Task: estimate the HSE06 on r2SCAN geometries result for an In atom (bonded to 5 O; 3.16 Å from the defect) at an O vacancy holding one H (charge -1; as H on metal; the missing O was bonded to 4 In; nearest metals In at 2.0 Å, In at 2.5 Å, In at 2.5 Å, Ga at 2.7 Å and In at 3.2 Å) in amorphous In-Ga-Zn-O (In:Ga:Zn = 10:1:1) (remark: such values missed their lab check, which had only other elements; a learned potential made the glass; it may ionize in a larger cell; metals trap two of the electrons, and in HSE06 such forms are almost never as stable as charge +1; includes a lasting rearrangement of the glass).
Answer: ¹¹⁵In quadrupolar coupling constant C_Q 339 MHz

Task: estimate the LAK on r2SCAN geometries result for an In atom (bonded to 6 O at 2.04 to 2.44 Å) in amorphous In-Ga-Zn-O (In:Ga:Zn = 2:3:1) (non-defective cell, melt-quench realization 8) (remark: such values missed their lab check, which had only other elements; a learned potential made the glass).
Answer: ¹¹⁵In quadrupolar coupling constant C_Q -129 MHz

Q: What does HSE06 on r2SCAN geometries give for an In atom (bonded to 6 O; 3.52 Å from the defect) at an O vacancy with one H 3.2 Å away (charge -1; as H on metal; the missing O was bonded to 2 In, 1 Ga and 1 Zn; the metals nearest to the vacant site are Ga at 1.5 Å, In at 1.9 Å, In at 2.1 Å, Ga at 3.7 Å and In at 3.8 Å) in amorphous In-Ga-Zn-O (In:Ga:Zn = 4:1:1) (remark: such values missed their lab check, which had only other elements; a learned potential made the glass; it may ionize in a larger cell; metals trap two of the electrons, and in HSE06 such forms are almost never as stable as charge +1; includes a lasting rearrangement of the glass)?
A: The ¹¹⁵In quadrupolar coupling constant C_Q is 100 MHz.

Task: estimate the r2SCAN with semicore states result for an In atom (bonded to 5 O at 2.06 to 2.20 Å) in amorphous indium gallium oxide with an atomic In:Ga ratio of 1:1 (non-defective cell, melt-quench realization 8) (remark: such values missed their lab check, which had only other elements; a learned potential made the glass; the sign means little, as η is near 1).
Answer: ¹¹⁵In quadrupolar coupling constant C_Q -168 MHz